[HSE06] 4H-SiC, substitutional S impurity at the C site complexed with a Si vacancy defect (S_{C}–Vac_{Si}), 4H polytype, charge -1, spin 1/2, on the hexagonal site of C and the quasi-cubic site of Si, about C1 symmetry, nucleus: Si with 4 C at 1.85 to 1.89 Å, 1.85 Å from the atom with the most spin (remark: the isotropic part lacks core polarization): Fermi-contact hyperfine coupling a for silicon-29 = 32.1 MHz, ²⁹Si anisotropic hyperfine parameter b (with A∥ = a + 2b) = 1.37 MHz
[PBEsol on HSE06 geometries] diamond cubic Si (space group Fd-3m, No. 227), substitutional Au impurity complexed with a substitutional Sb impurity (Au_{Si}–Sb_{Si}), charge 0, spin 1, about C3v symmetry, nucleus: Si with 4 Si at 2.36 Å, 5.9 Å from the atom with the most spin, mean of 6 alike (remark: the ground state is unsure; the isotropic part lacks core polarization): Fermi-contact hyperfine coupling a for silicon-29 = -11.8 MHz, ²⁹Si anisotropic hyperfine parameter b (with A∥ = a + 2b) = -2.13 MHz